Simulation summary

1. CsO2Cl(100) surface (Cmcm), 6.5 Å thick: PBEsol ionization energy 4.55 eV
2. CaLa2HfO6(010) surface (P21/c), 11.9 Å thick: HSE06 ionization energy 6.20 eV
3. BaI4(100) surface (P-1), 5.7 Å thick: r2SCAN+D3(BJ)-ATM ionization energy 6.56 eV
4. CoC4N2H4Cl2 (Cmmm), 2D slab, 3 monolayers: HISS ionization energy 6.97 eV
5. TlFeBr3(001) surface (Pnma), 22.6 Å thick: r2SCAN ionization energy 4.96 eV
6. CaSb2O4 (C2/m), 2D slab, 1 layer thick: EV93 ionization energy 4.65 eV
7. Ba2ThCu2S5 (C2/m), (010) surface, 6.1 Å film: r2SCAN ionization energy 3.59 eV
8. GeP (germanium monophosphide) (R3m), 2D slab, 1 layer thick: r2SCAN+D3(BJ) ionization energy 6.01 eV
9. ordered MgS0.5Se0.5(110) surface (I-42d), 6.1 Å thick: HSE06 ionization energy 6.57 eV
10. PtAgO2(110) surface (C2/m), 8.8 Å thick: r2SCAN ionization energy 5.72 eV
11. BaCdS2(001) surface (Pnma), 6.9 Å thick: r2SCAN ionization energy 6.22 eV
12. SnSi4C2Ge3 (Imm2), (100) surface, 7.0 Å film: GAM ionization energy 4.56 eV
13. ordered GeS0.2Se0.6Te0.2(11-20) surface (R3m), 4.0 Å thick: r2SCAN ionization energy 5.11 eV
14. CdSn2O2Br2 (C2/m), 2D slab, 3 monolayers: HSE12s ionization energy 6.31 eV
15. tetragonal thallium monosulfide(101) surface (I4/mcm), 7.7 Å thick: r2SCAN ionization energy 5.19 eV
16. CsPbBiCl6(11-20) surface (P312), 14.6 Å thick: PBEsol+D3(BJ) ionization energy 6.83 eV
17. InSbTe3 (Pnma), sheet, 4 layers: rVV10 ionization energy 5.08 eV
18. ZrTi2GeO8(100) surface (Cmm2), 9.7 Å thick: PBEsol ionization energy 7.45 eV
19. LiAlSe2 (lithium aluminum diselenide) (I-42d), (110)-oriented surface, 10.3 Å thick: r2SCAN ionization energy 6.34 eV
20. ordered W0.5Mo0.5O3 (Pm), 2D slab, 1 layer thick: HSE06@PBE (remark: doubtful) ionization energy 9.91 eV
21. ordered Ga0.8Al0.2P0.6Sb0.4(010) surface (Cm), 8.1 Å thick: PBEsol ionization energy 5.04 eV
22. K2NaCrH6 (Fm-3m), (110) surface, 8.5 Å film: GAM ionization energy 4.30 eV
23. NaGaO2 (sodium metagallate), slab cut parallel to the (010) plane, ~7 Å thick: PBEsol ionization energy 5.84 eV
24. MoTe2 (molybdenum(IV) telluride) (P-6m2), 2D slab, 2 monolayers: LAK ionization energy 4.86 eV [experiment: MoTe2 (P63/mmc): ionisation energy = 4.9 eV ((0001) face, photoemission)]